Computed values

crystal & space group & theory & result \\
\hline
As4 Ge2 Sn1 & P-42m & r2SCAN + spin-orbit coupling & VB spin splitting 0.00 meV; spin-splitting coefficient αVB 0.15 eV Å; energy separation of the spin-split conduction bands 0.00 meV; conduction-band spin-splitting coefficient α 0.21 eV Å \\
Cu2 Li2 N2 Sr1 & I4_1/amd & r2SCAN + spin-orbit coupling & VB spin splitting 0.00 meV; spin-splitting coefficient αVB 0.00 eV Å; energy separation of the spin-split conduction bands 0.00 meV; conduction-band spin-splitting coefficient α 0.00 eV Å \\
Ba3 O13 V4 & C2/c & r2SCAN + spin-orbit coupling & VB spin splitting 0.00 meV; spin-splitting coefficient αVB 0.00 eV Å; energy separation of the spin-split conduction bands 0.00 meV; conduction-band spin-splitting coefficient α 0.00 eV Å \\
Rb2TlBr5 & I4mm & r2SCAN + spin-orbit coupling & VB spin splitting 51 meV; energy separation of the spin-split conduction bands 0.00 meV; conduction-band spin-splitting coefficient α 0.12 eV Å \\
Al1 Ba1 F6 Na1 & Pna2_1 & r2SCAN + spin-orbit coupling & VB spin splitting 0.00 meV; energy separation of the spin-split conduction bands 0.00 meV \\
C3H5N & Pnma & r2SCAN + spin-orbit coupling & VB spin splitting 0.00 meV; spin-splitting coefficient αVB 0.00 eV Å; energy separation of the spin-split conduction bands 0.00 meV; conduction-band spin-splitting coefficient α 0.00 eV Å \\
Au4 Br3 Cl1 & Cmm2 & r2SCAN + spin-orbit coupling & VB spin splitting 0.00 meV; energy separation of the spin-split conduction bands 0.00 meV; conduction-band spin-splitting coefficient α 0.13 eV Å \\
C11H12O4 & P-1 & r2SCAN + spin-orbit coupling & VB spin splitting 0.00 meV; spin-splitting coefficient αVB 0.00 eV Å; energy separation of the spin-split conduction bands 0.00 meV; conduction-band spin-splitting coefficient α 0.00 eV Å \\
C20H18S2 & Cmc2_1 & r2SCAN + spin-orbit coupling & VB spin splitting 1 meV; energy separation of the spin-split conduction bands 0.00 meV \\
C9H10AgNO2 & P21 & r2SCAN + spin-orbit coupling & VB spin splitting 0.00 meV; energy separation of the spin-split conduction bands 11 meV \\
BaMgS2 & Pmmn & r2SCAN + spin-orbit coupling & VB spin splitting 0.00 meV; spin-splitting coefficient αVB 0.00 eV Å; energy separation of the spin-split conduction bands 0.00 meV; conduction-band spin-splitting coefficient α 0.00 eV Å \\
Au1 Ca8 Sb5 & I-4 & r2SCAN + spin-orbit coupling & VB spin splitting 0.00 meV; spin-splitting coefficient αVB 0.07 eV Å; energy separation of the spin-split conduction bands 350 meV \\
Cs1 Ge1 Sc1 Se3 & P2_1/m & r2SCAN + spin-orbit coupling & VB spin splitting 0.00 meV; spin-splitting coefficient αVB 0.00 eV Å; energy separation of the spin-split conduction bands 0.00 meV; conduction-band spin-splitting coefficient α 0.00 eV Å \\
Mg1 Sb2 Se4 & C2/m & r2SCAN + spin-orbit coupling & VB spin splitting 0.00 meV; spin-splitting coefficient αVB 0.00 eV Å; energy separation of the spin-split conduction bands 0.00 meV; conduction-band spin-splitting coefficient α 0.00 eV Å \\
Ba2Cu2O5 & Pna21 & r2SCAN + spin-orbit coupling & VB spin splitting 2 meV; energy separation of the spin-split conduction bands 0.00 meV \\
Cs1 F1 O2 Se1 & P2_1/m & r2SCAN + spin-orbit coupling & VB spin splitting 0.00 meV; spin-splitting coefficient αVB 0.00 eV Å; energy separation of the spin-split conduction bands 0.00 meV; conduction-band spin-splitting coefficient α 0.00 eV Å \\
Pb2Pa2O7 & Cmmm & r2SCAN + spin-orbit coupling & VB spin splitting 0.00 meV; spin-splitting coefficient αVB 0.00 eV Å; energy separation of the spin-split conduction bands 0.00 meV; conduction-band spin-splitting coefficient α 0.00 eV Å \\
Cu2HgSiTe3S & Cm & r2SCAN + spin-orbit coupling & VB spin splitting 16 meV; spin-splitting coefficient αVB 0.67 eV Å; energy separation of the spin-split conduction bands 16 meV; conduction-band spin-splitting coefficient α 0.87 eV Å \\
LiN3O4·2H2O & C2/c & r2SCAN + spin-orbit coupling & VB spin splitting 0.00 meV; spin-splitting coefficient αVB 0.00 eV Å; energy separation of the spin-split conduction bands 0.00 meV; conduction-band spin-splitting coefficient α 0.00 eV Å \\
Al2 Br8 Hg1 & C2/m & r2SCAN + spin-orbit coupling & VB spin splitting 0.00 meV; spin-splitting coefficient αVB 0.00 eV Å; energy separation of the spin-split conduction bands 0.00 meV; conduction-band spin-splitting coefficient α 0.00 eV Å \\
Ca1 F10 Hg4 & I4/m & r2SCAN + spin-orbit coupling & VB spin splitting 0.00 meV; spin-splitting coefficient αVB 0.00 eV Å; energy separation of the spin-split conduction bands 0.00 meV; conduction-band spin-splitting coefficient α 0.00 eV Å \\
C36H24N6O8S4Zn2 & P-1 & r2SCAN + spin-orbit coupling & VB spin splitting 0.00 meV; spin-splitting coefficient αVB 0.00 eV Å; energy separation of the spin-split conduction bands 0.00 meV; conduction-band spin-splitting coefficient α 0.00 eV Å \\
C14H7N3O6 & P2/c & r2SCAN + spin-orbit coupling & VB spin splitting 0.00 meV; spin-splitting coefficient αVB 0.00 eV Å; energy separation of the spin-split conduction bands 0.00 meV; conduction-band spin-splitting coefficient α 0.00 eV Å \\
TlI-type AgCl & - & r2SCAN + spin-orbit coupling & VB spin splitting 0.00 meV; spin-splitting coefficient αVB 0.00 eV Å; energy separation of the spin-split conduction bands 0.00 meV; conduction-band spin-splitting coefficient α 0.00 eV Å \\
K2 Mg1 O10 P2 W1 & P4_12_12 & r2SCAN + spin-orbit coupling & VB spin splitting 0.00 meV; energy separation of the spin-split conduction bands 24 meV; conduction-band spin-splitting coefficient α 0.12 eV Å \\
NaBeInCl4 & P21/m & r2SCAN + spin-orbit coupling & VB spin splitting 0.00 meV; spin-splitting coefficient αVB 0.00 eV Å; energy separation of the spin-split conduction bands 0.00 meV; conduction-band spin-splitting coefficient α 0.00 eV Å \\
Br8 La2 Na1 Rb1 & P2/m & r2SCAN + spin-orbit coupling & VB spin splitting 0.00 meV; spin-splitting coefficient αVB 0.00 eV Å; energy separation of the spin-split conduction bands 0.00 meV; conduction-band spin-splitting coefficient α 0.00 eV Å \\
Ca1 Na1 O12 Sc1 Si4 Zn1 & C2 & r2SCAN + spin-orbit coupling & VB spin splitting 4 meV; energy separation of the spin-split conduction bands 0.00 meV \\
C6H5CuN4O2S & P2_1/c & r2SCAN + spin-orbit coupling & VB spin splitting 0.00 meV; spin-splitting coefficient αVB 0.00 eV Å; energy separation of the spin-split conduction bands 0.00 meV; conduction-band spin-splitting coefficient α 0.00 eV Å \\
Cl2 I2 K2 Sn1 & C2/m & r2SCAN + spin-orbit coupling & VB spin splitting 0.00 meV; spin-splitting coefficient αVB 0.00 eV Å; energy separation of the spin-split conduction bands 0.00 meV; conduction-band spin-splitting coefficient α 0.00 eV Å \\
C16H15N & P2_1 & r2SCAN + spin-orbit coupling & VB spin splitting 0.00 meV; energy separation of the spin-split conduction bands 0.00 meV \\
Cl4 Hg1 Pb1 Tl2 & C2/m & r2SCAN + spin-orbit coupling & VB spin splitting 0.00 meV; spin-splitting coefficient αVB 0.00 eV Å; energy separation of the spin-split conduction bands 0.00 meV; conduction-band spin-splitting coefficient α 0.00 eV Å \\